At the r2SCAN level, Ti2MoC3 (Pnma) shows a V/N of 10.2 Å³/atom.

At the r2SCAN level, Au4Al (P2_13) shows a Re(ε) at 633 nm of -14 and an imaginary part of the dielectric constant at a wavelength of 633 nm of 23.

At the r2SCAN level, SrCoAl6 (P4/mmm) shows an absorption cross section per particle volume (C_abs/V) for a small sphere immersed in water, 400 to 700 nm of 13 μm²/μm³ and an absorption cross section per particle volume (C_abs/V) for a small sphere immersed in water, 700 to 1350 nm of 8.1 μm²/μm³.

At the r2SCAN level, Na3In3TcO8 (R-3m) shows a ΔE_hull of 20 meV per atom, a cohesive energy Ec of 4.45 eV atom⁻¹ and a density of 5.45 g/cm^3.

At the r2SCAN level, SrFe3Si2 (P6_3/mmc) shows a Fermi-level density of states of 0.46 per eV per atom.

At the r2SCAN level, PtAu7 (Fm-3m) shows a ΔHf of 0.00 eV atom⁻¹.

According to r2SCAN, Y6BSe5 (C2/m) has an average QTAIM atomic volume of Y of 16.0 Å³, an average QTAIM atomic volume of B of 26.2 Å³ and an average QTAIM atomic volume of Se of 31.8 Å³.

At the r2SCAN level, Ca2Pd3AgGe4 (P-4m2) (remark: metallic, and in good metals electrons carry most of the heat) shows a K/μ of 3.81, a longitudinal acoustic velocity of 4.28 km/s, a vt of 1.89 km/s, an average acoustic velocity of 2.13 km/s, a Debye characteristic temperature of 237 K and a minimal lattice thermal conductivity (k_min) of 0.62 W/m-K.

At the r2SCAN level, ZrRh4Zn2Ga (P4/mmm) shows an interband imaginary permittivity ε″ at 0.5 eV of 25, an interband imaginary permittivity ε″ at 0.75 eV of 26, an interband imaginary permittivity ε″ at 1 eV of 23, an interband imaginary permittivity ε″ at 1.25 eV of 24, an interband imaginary permittivity ε″ at 1.5 eV of 24 and an interband imaginary permittivity ε″ at 2 eV of 20.

At the r2SCAN level, Sc3Rh3Ge2Si (P-62m) shows an average QTAIM atomic volume of Sc of 10.5 Å³, an average QTAIM atomic volume of Rh of 19.8 Å³, an average QTAIM atomic volume of Ge of 20.5 Å³ and an average QTAIM atomic volume of Si of 12.8 Å³.

At the r2SCAN level, HfTiMoRh (P4mm) shows an average QTAIM atomic volume of Hf of 13.7 Å³, an average QTAIM atomic volume of Ti of 10.3 Å³, an average QTAIM atomic volume of Mo of 20.5 Å³ and an average QTAIM atomic volume of Rh of 21.1 Å³.

According to r2SCAN, BaPdGaSn (R3m) has an absorption cross section per particle volume (C_abs/V) for a small sphere immersed in water, 400 to 700 nm of 22 μm²/μm³ and an absorption cross section per particle volume (C_abs/V) for a small sphere immersed in water, 700 to 1350 nm of 6.8 μm²/μm³.

According to r2SCAN, Ca(IO3)2·H2O (P2_1/c) has an electron effective mass of 4.10 m_e.

According to r2SCAN, LiSc2SnO (P4/mmm) has a ΔHf of -1.69 eV atom⁻¹.

At the r2SCAN level, Al2CrS4 (Imma) shows a single-crystal elastic constant C11 of 165 GPa, a single-crystal elastic constant C12 of 42.7 GPa, a single-crystal elastic constant C13 of 66.3 GPa, a single-crystal elastic constant C22 of 174 GPa, a single-crystal elastic constant C23 of 72.8 GPa and a single-crystal elastic constant C33 of 117 GPa.

According to r2SCAN, Y4RhIr (C2/c) has a main component Vzz of the EFG tensor at Rh of 10.6 ×10²¹ V/m² and a ηQ(Rh) of 0.63.